First-principles data

Compound & Symmetry & Case & Method & Remark & Result \\
\hline
nitrogen substituting for oxygen in amorphous indium gallium zinc oxide (In:Ga:Zn = 4:1:1) & - & replacing O that was bonded to In at 2.05, 2.18, 2.26 and 2.46 Å, Fermi energy at the conduction band edge, with respect to ½N$_2$ and ½O$_2$ & DD-PBE0 & a learned potential made the glass; not checked against measurements, and a related check on crystals missed; a single hole may be bound too weakly; one site in one model & E^f (q = 0) 4.66 eV \\
one N$_2$ molecule on free-standing graphene with a single-ring six-atom vacancy cluster edged by 6 C-H groups (one H per rim carbon) & - & - & transition-state theory on r2SCAN+rVV10 & not checked against measurements; rough, by a factor of ten or more; no tunnelling & log10 of the through-sheet barrier-crossing rate (s⁻¹ per pore, from the gas phase at 1 bar, 25 °C) -26.7; base-10 logarithm of the per-pore translocation prefactor in s⁻¹ from the gas phase at 1 bar and 25 °C 4.2; log10 of the through-sheet barrier-crossing rate (s⁻¹ per pore, from the gas phase at 1 bar, 400 °C) -8.9; base-10 logarithm of the per-pore translocation prefactor in s⁻¹ from the gas phase at 1 bar and 400 °C 4.8 \\
Mo(110), with half a layer of O in threefold hollows (2×1) & - & C atom (bonded to 2 H and C, and to 2 Mo of the surface) of intact adsorbed C2H4, coverage 0.89 per nm² & r2SCAN ΔSCF on r2SCAN+rVV10 geometries & not checked against measurements; a bond of the surface opens & C 1s XPS chemical shift vs. C bonded to 2 H and C in C$_2$H$_4$ vapor with the adsorbate-free substrate's work function added -2.02 eV; C 1s XPS shift, initial-state part (ref. C bonded to 2 H and 1 C in C$_2$H$_4$ gas, Φ of adsorbate-free surface added) 1.47 eV; final-state relaxation component of the C 1s chemical shift referenced to C bonded to 2 H and C in the free C$_2$H$_4$ molecule after adding the work function of the surface without the adsorbate -3.49 eV \\
an isolated pair of neutral H and O atoms & - & lowest electronic state found, relative to the separate atoms & scalar-relativistic CCSD(T) & not checked against measurements & interaction energy ΔE$_{int}$ at 0.05 Å 1738.3 eV; interaction energy ΔE$_{int}$ at 0.07 Å 1126.1 eV; interaction energy ΔE$_{int}$ at 0.1 Å 691.0 eV; interaction energy ΔE$_{int}$ at 0.125 Å 499.2 eV; interaction energy ΔE$_{int}$ at 0.15 Å 376.5 eV; interaction energy ΔE$_{int}$ at 0.2 Å 229.9 eV \\
alpha-quartz SiO$_2$ & P3$_2$21 & Al at the Si position next to a Li interstitial defect, charge 0, C2 symmetry, atom: the defect's Al, with 4 O and 1 Li as neighbours & r²SCAN & - & highest single-atom vibrational wavenumber with all other atoms frozen 628 cm⁻¹; Einstein wavenumber along the intermediate principal axis (all other atoms fixed) 580 cm⁻¹; lowest principal Einstein frequency of the atom with the rest of the lattice held fixed 469 cm⁻¹ \\
InGaZnO$_4$ in the amorphous state & - & O atom (bonded to 2 In and 1 Zn; 3.80 Å from the defect) at interstitial H (charge +1; as a hydroxyl; nearest metals Ga at 2.3 Å, Ga at 2.4 Å, Zn at 2.6 Å, Zn at 2.6 Å and Ga at 2.9 Å) & HSE06 on r2SCAN geometries & such values missed their lab check; a learned potential made the glass & C_Q(¹⁷O) 3.80 MHz \\
Si(100)-(2×1) with one F on each dimer atom and adsorbed BF$_3$ & - & molecular adsorbate, areal density 0.85 nm⁻² & HSE06-D3//r2SCAN+rVV10 & not checked against measurements & adsorption energy (negative if bound) -0.24 eV \\
bilayer of H-WSTe (Te-W-S from the bottom) on WSe2 midway between AbA BcB and AbA CaC stacking & - & atomic planes listed from the bottom, A/B/C for anions, layers strained to share one in-plane unit cell & LDA & not checked against measurements & total energy relative to the AbA BcB configuration 12.53 meV per unit cell; interlayer gap Δz between the interfacial atomic planes 3.429 Å; electrostatic potential step Δφ across the slab (vacuum above minus below) -1263.6 mV \\
AlMe2Cl adsorbed on β-Si3N4(0001) with 6.0 NH2 and 6.0 NH per nm² & - & molecular adsorbate, areal density 0.67 nm⁻² & r2SCAN+rVV10 & - & net QTAIM charge of the adsorbate -0.01 e; adsorption-induced change in vacuum level, ΔE$_{vac}$ 1.14 eV \\
hcp Pb & - & geometry optimized at the r²SCAN level & r2SCAN with spin–orbit coupling & - & Sharvin conductance per unit area through the (0001) plane 0.772 ×10¹⁵ S/m²; Sharvin conductance per unit area through the (10$\bar{1}$0) plane 0.786 ×10¹⁵ S/m²; Sharvin conductance per unit area through the (11$\bar{2}$0) plane 0.762 ×10¹⁵ S/m²; Sharvin conductance per unit area through the (10$\bar{1}$1) plane 0.829 ×10¹⁵ S/m² \\
dissociation of adsorbed CO$_2$ into adsorbed CO and O on O-precovered Ru(0001) (9.8 O atoms per nm²) & - & slab cell with a surface area of 1.02 nm² & rev-vdW-DF2 & - & O-C bond length in the transition state (breaking bond) 1.82 Å; transition-state imaginary-mode wavenumber with immobile slab atoms, sign dropped 361 cm⁻¹; Q$_{ads}$^TS (Bader, net) -0.73 e; zero-point energy correction to the forward activation energy -0.06 eV \\
monoclinic HfO2 & P21/c & Br on O's site, in its lowest form at each charge & HSE06 & not checked against measurements & ΔV$_{rel}$ (q = +1, E$_F$ = E$_V$) 7.1 Å3; defect relaxation volume in charge state +1 at E$_F$ = E$_{CBM}$ 7.2 Å3; change in formation energy per unit tensile biaxial strain in the (001) plane for charge state +1 with the Fermi level at the valence band maximum -295 meV/%; ∂E$_{form}$/∂ε for [100] uniaxial loading with free lateral relaxation, tensile strain positive, charge +1, Fermi energy at the VBM -1 meV/% \\
gaseous Ir(C2H4) & - & name: (ethylene)iridium & ωB97M-V//ωB97X-D3(BJ) & not checked against measurements & ionization energy without geometry relaxation 7.49 eV; adiabatic ionisation energy 7.45 eV \\
gas-phase reaction GeEt4 + HF → GeEt3F + C2H6 & - & - & transition-state theory on PBE0-D3(BJ) & not checked against measurements; the barrier from the reactants' complex may be much higher & log10 k$_{eff}$ (s⁻¹) per molecule at 100 Pa co-reactant pressure and 200 °C -12.1; log10 k$_{eff}$ (s⁻¹) per molecule at 100 Pa co-reactant pressure and 300 °C -9.4; log10 k$_{eff}$ (s⁻¹) per molecule at 100 Pa co-reactant pressure and 400 °C -7.5 \\
a-In–Ga–Zn–O with cation ratio In:Ga:Zn = 2:1:1 & - & In atom (bonded to 6 O; 3.90 Å from the defect) at an O vacancy holding one H (charge -1; as H on metal; the missing O was bonded to 3 In and 1 Ga; nearest metals In at 1.8 Å, In at 2.4 Å, Ga at 2.6 Å, In at 3.5 Å and In at 3.6 Å) & LAK on r2SCAN geometries & such values missed their lab check, which had only other elements; a learned potential made the glass; it may ionize in a larger cell; metals trap two of the electrons, and in HSE06 such forms are almost never as stable as charge +1; includes a lasting rearrangement of the glass & C_Q(¹¹⁵In) 229 MHz \\
gas-phase reaction Ir(MeCp)(chd) + H2O → Ir(OH)(chd) + MeCpH & - & chd: 1,3-cyclohexadiene & PBE0-D3(BJ) & - & absolute value of the TS imaginary frequency 1002 cm⁻¹; breaking O-H bond length in the transition state 1.328 Å; breaking Ir-C bond length in the transition state 3.009 Å; C···H separation in the TS structure for the nascent bond 1.285 Å; Ir···O separation in the TS structure for the nascent bond 2.077 Å \\
Al(CH$_3$) on W(110) & - & slab cell with a surface area of 1.14 nm² & rev-vdW-DF2 & - & Φ(θ = 0.9 nm⁻²) 4.88 eV; q$_{Bader}$ per adsorbate (average, 0.9 nm⁻²) 0.72 e; Φ(θ = 5.3 nm⁻²) 4.73 eV; q$_{Bader}$ per adsorbate (average, 5.3 nm⁻²) 0.71 e; Φ(θ = 7.0 nm⁻²) 4.79 eV; q$_{Bader}$ per adsorbate (average, 7.0 nm⁻²) 0.72 e \\
4H-SiC & P6$_3$mc & Pt at the Si position, at the h site of Si, total magnetic moment 0 μ_B for q = +2 and 1 μ_B for q = +1 & HISS & such values missed their lab check & E(q = +2, R$_{eq}$ of q = +1) − E(q = +2, R$_{eq}$ of q = +2) 0.31 eV; HR factor, q = +2, starting at the q = +1 geometry 5.0; energy of the effective phonon mode at charge +2, 1D configuration coordinate for the +2/+1 transition 53 meV; E(q = +1, R$_{eq}$ of q = +2) − E(q = +1, R$_{eq}$ of q = +1) 0.33 eV; HR factor, q = +1, starting at the q = +2 geometry 5.1; energy of the effective phonon mode at charge +1, 1D configuration coordinate for the +2/+1 transition 56 meV \\
Sb on Sn's site in free-standing monolayer SnO & - & - & rev-vdW-DF2 & a further charge may be stable & favored charge state with the Fermi energy at the gap centre 1 e \\
isolated system of one neutral argon atom and one neutral manganese atom & - & lowest state identified, atoms colliding head-on, vs. initial relative kinetic energy & scalar-relativistic LDA & not checked against measurements & distance of closest approach at 1000 eV 0.479 Å; distance of closest approach at 3000 eV 0.3207 Å \\
a-Si$_2$N$_2$O (NH$_2$: 1.7 nm⁻², OH: 3.4 nm⁻², NH: 3.4 nm⁻²) & - & reaction O-H* + BCl3 → O-BCl2* + HCl, in-plane cell area 1.18 nm² & r2SCAN+rVV10 & not checked against measurements; its edge-sharing tetrahedra may be unusually reactive; one patch of a glass that a learned potential made; the slab has a lower form & ΔE$_{rxn}$ (separated reactants → separated products) -0.81 eV \\
gas-phase dissociation TiCp(OMe)3⁻ → TiCp(OMe)2 + OCH3⁻ & - & - & ωB97M-V//ωB97X-D3(BJ) & not checked against measurements & ΔE$_{diss}$(0 K) 2.59 eV \\
[VF$_6$]⁻ dissolved in water & - & geometry: octahedral, multiplicity: 1 & B3LYP-D4/C-PCM with no outer waters & - & highest harmonic vibrational frequency 656 cm⁻¹ \\
an O vacancy near the interface of amorphous ZrO2 on amorphous SiO2 & - & 0.3 Å into the amorphous ZrO2 from interface 1, total charge +2, reaction: H in the O vacancy + H on a nearby anion → the vacancy + H2 & HISS + transition-state theory with a kT/h prefactor & one path at one site in one model; not checked against measurements & log10 k$_r$ (s⁻¹, ZPE-corrected, T = 125 °C) -8.9; log10 k$_r$ (s⁻¹, ZPE-corrected, T = 400 °C) 0.2 \\